the aqueous cleavage of the Si-N bond of Si(OH)2F-NHSiH3 (a cluster model of silicon nitride) by H3PO4 with H3O⁺, 3 further explicit waters, etchant at 1 mol/L, its parts already together, associative path; ωB97M-V/C-PCM//B3LYP-D4 (remark: this method missed its lab check; ωB97M-V's Si-N barriers are far below those from measured etch rates); activation free energy at 25 °C (largest rise from the reactants or any earlier minimum) 29.4 kJ mol⁻¹; log10 of the per-bond transition state theory rate in s⁻¹ at 25 °C with 1 M preformed etchant complex 7.6
[Hf(C9H6NO)(OH)5]²⁻ in aqueous solution, pentagonal bipyramidal, singlet, ligand bound by 1 phenolic O and 1 ring N; ligand, in any protonation state: 8-hydroxyquinolinate; ωB97M-V/SMD//B3LYP-D4 with 12 explicit outer waters; total IAO charge on the outer water molecules -0.88 e
SiHCl3(ads) → SiHCl2(ads) + Cl(ads) on Ti5Si3(0001) with mixed Si/Ti termination; RPBE//rev-vdW-DF2 (remark: not checked against measurements; the program warned about an electronic state); reaction energy with each species adsorbed separately -1.64 eV
cleavage of the Si–Ge bond by aqueous HF2⁻ in the Si(OH)3-Ge(GeH3)3 cluster model of SiGe, 1 M etchant, 3 more waters treated explicitly, associative channel; LC-ωPBE-D3(BJ)/SMD//B3LYP-D4 (remark: this method missed its lab check; the change with temperature is unreliable; ωB97M-V's barriers for Ge and SiGe are far above those from measured etch rates); log10 of the Eyring rate constant per bond (s⁻¹) at 80 °C and 1 M etchant 2.6
amorphous Ga-Zn-O with Ga:Zn = 1:2, Zn atom (bonded to 4 O; 3.86 Å from the defect) at interstitial H (charge +1; as a hydroxyl; nearest metals Zn at 2.4 Å, Ga at 2.4 Å, Zn at 2.5 Å, Zn at 2.7 Å and Ga at 2.9 Å); r2SCAN (remark: such values missed their lab check; a learned potential made the glass; the sign means little, as η is near 1); C_Q(⁶⁷Zn) 17.9 MHz; quadrupole asymmetry parameter η 0.91
Ni(iPr-amd)2 adsorbed on Al/Ni-terminated NiAl(110) precovered with 4.9 C2H5 per nm², 1.64 nm² cell, iPr-amd: N,N'-diisopropylacetamidinate; RPBE//rev-vdW-DF2 (remark: the same calculation in rev-vdW-DF2 missed its lab check on clean surfaces; it binds differently on the clean surface); change in E_ads with respect to the pristine surface (positive = less strongly bound) -0.33 eV
β-Si3N4(0001) with 6.0 OH and 6.0 NH per nm², etch step (*N)2(*NH)SiF + HCl(g) → (*N)(*NH)SiClF + *NH (HCl breaking the Si-N back bond (to *N)), 1.50 nm² cell; HSE06-D3(BJ)//r2SCAN+rVV10 with a ωB97M-V cluster correction (remark: not checked against measurements; the surface is metastable, as it has a lower form); binding energy of the reactant to the surface (negative if bound) -0.35 eV
amorphous Ga-Zn-O with Ga:Zn = 1:1, O atom (bonded to 2 Ga and 1 Zn; 2.96 Å from the defect) at an O vacancy holding two H (charge 0; as two H on metals; the missing O was bonded to 2 Ga and 1 Zn; nearest metals Ga at 1.8 Å, Zn at 2.0 Å, Zn at 3.0 Å, Zn at 3.1 Å and Ga at 3.2 Å); HSE06 on r2SCAN geometries (remark: such values missed their lab check; a learned potential made the glass; includes a lasting rearrangement of the glass; the sign means little, as η is near 1); ¹⁷O quadrupole coupling C_Q (eQV_zz/h) -4.07 MHz
amorphous 1:4:1 indium-gallium-zinc oxide, Zn atom (bonded to 4 O; 2.72 Å from the defect) at interstitial H (charge -1; as H on metal; nearest metals Ga at 1.7 Å, Ga at 1.8 Å, Ga at 2.6 Å, Zn at 2.7 Å and In at 3.1 Å); LAK on r2SCAN geometries (remark: such values missed their lab check; a learned potential made the glass; usually not the lowest form at this charge; the sign means little, as η is near 1); C_Q(⁶⁷Zn) 25.3 MHz
MgO (space group Fm-3m), cleavage on the (111) plane, cut between atomic planes 1.21 Å apart, with O outermost on one side and Mg on the other; r2SCAN; unrelaxed separation energy at an opening displacement of 1.4 Å 9.307 J m⁻²; unrelaxed separation energy at an opening displacement of 1.9 Å 10.929 J m⁻²; unrelaxed separation energy at an opening displacement of 2.6 Å 11.708 J m⁻²; unrelaxed separation energy at an opening displacement of 3.6 Å 12.075 J m⁻²
amorphous Ta2O5, reaction Ta-O + H2S → Ta-SH + H-O of one molecule with one Ta-O bond, at one 1.9 Å bond picked as typical, with the attacked Ta bonded to 6 O, and the leaving O to 2 Ta at an angle of 141° to the bond, in the product; r2SCAN+rVV10 (remark: a learned potential made the glass; other bonds change too; the attacked bond doesn't fully break); net Bader charge of the tantalum atom under attack 2.84 e; atoms-in-molecules (AIM) net charge of the leaving oxygen -1.30 e; AIM charge on the sulfur atom from the reactant molecule -0.53 e; transferred-H Bader charge 0.67 e
Si2N2O (space group Cmc21), Al on Si's site next to B on Si's site, charge 0, spin 1, about C1 symmetry, nucleus: B with 1 O at 1.44 Å and 3 N at 1.54 to 1.66 Å, part of the defect, 1.58 Å from the atom with the most spin; r2SCAN on HSE06 geometries (remark: in a test radical the isotropic part was over 25% off the all-electron value); isotropic ¹¹B hyperfine coupling constant -18.2 MHz; A_dip(¹¹B) (A∥ = A_iso + 2A_dip) 0.84 MHz